Calculated properties

We ran HSE06 on Pb2Cd3SeTe4 [I4mm, #107] (at 6 GPa) and found that its calculated band gap is 0.00 eV.

When Cd2TeSO8 [P-4m2, #115] (at 0.5 GPa) is calculated with HSE06 (remark: doubtful: the cell may not be fully relaxed), the calculated band gap is 3.94 eV.

We ran MN12-SX on K2MgCl2I2 [I4/mmm, #139] and found that its calculated band gap is 4.76 eV.

We ran HSE06 on In3Ga2P4As [I-4m2] (at 1.5 GPa) and found that its calculated band gap is 1.56 eV.

We ran TM on FeSi-type ZrSb and found that its calculated band gap is 0.00 eV.

When Hf2TeSe [P-6m2] is calculated with MS2, the calculated band gap is 0.00 eV.

When ordered Mg0.8Hg0.2Te [R-3m, #166] (at 2 GPa) is calculated with HSE06, the calculated band gap is 0.00 eV.

When ordered Hf0.5Zr0.5SiC2 [P3m1, #156] ((0001) plane strained biaxially by +1.5%) is calculated with HSE06, the calculated band gap is 1.62 eV.

When Mg7Se6Te [R3m] is calculated with WC, the calculated band gap is 1.52 eV.

When Zr2V2SiGe [I4mm] is calculated with SCAN, the calculated band gap is 0.00 eV.

We ran LDA+U on Ba2Cu2ZnO2S2 [I4/mmm, #139] and found that its calculated band gap is 1.38 eV.

We ran HSE06 on ilmenite cadmium metastannate [R-3, #148] (+2.4% [1-100] uniaxial strain) and found that its calculated band gap is 2.73 eV. Experiment gives unstrained CdSnO3 (ilmenite, R-3) a band gap of 3.07 eV.

We ran HSEsol on AcCd2BiO6 [R3] (-2.4% biaxial strain in the (0001) plane) and found that its calculated band gap is 2.25 eV.

We ran MS1 on manganese pyrophosphate (Mn2P2O7) [P2_1/c, #14] and found that its calculated band gap is 2.88 eV.

When the Ni-Ag-Al compound Ni2AgAl3 [P3m1, #156] is calculated with HSE03, the calculated band gap is 0.00 eV.

We ran PBEsol on SrPbH2O2ClBr [P3m1, #156] (+1.6% [11-20] uniaxial strain, lateral dimensions fixed) and found that its calculated band gap is 2.87 eV.

We ran WC on Rh2GeAs [Pmc2_1, #26] and found that its calculated band gap is 0.00 eV.

We ran PBEsol+DMFT on the Mn-Ir-Rh compound Mn2Ir5Rh5 [Pmmm, #47] (strained +4.5% in shear between [010] and [100]) and found that its calculated band gap is 0.00 eV.

When ordered Mg0.25Zn0.75Se0.125S0.125Te0.75 [Cm, #8] (keeping the Cd2Zn6SeSTe6 lattice) is calculated with evGW0@r2SCAN, the calculated band gap is 2.51 eV.

We ran HSE06+D3(BJ) on AgSbS16F6 [C2/c, #15] (at 1 GPa) and found that its calculated band gap is 3.57 eV.

We ran r2SCAN+rVV10 on the manganese aluminum boride Mn3AlB4 [Pmmm, #47] ((001) plane strained biaxially by +1%) and found that its calculated band gap is 0.00 eV.

When AlSiTe3 [C2/m, #12] (keeping the InSiTe3 lattice) is calculated with HSE06+D3(BJ), the calculated band gap is 1.67 eV.

We ran optB86b-vdW on Cu4Ru2NiAl9 [P4mm] and found that its calculated band gap is 0.00 eV.

When AgC5N6H3 [P2_1/c, #14] (+1.2% [001] uniaxial strain) is calculated with MS0, the calculated band gap is 1.95 eV.